Calculated properties

trigonal Nb2N [P-31m], diffusion of interstitial Na
functional: r²SCAN
q_Bader(Na) at the transition state: 0.67 e
μ(Na) at the transition state: 0 μ_B
saddle-point relaxation volume: 14.7 Å^3
shortest Na-Nb interatomic distance at the saddle point: 2.19 angstrom
shortest Na-N interatomic distance at the saddle point: 2.40 angstrom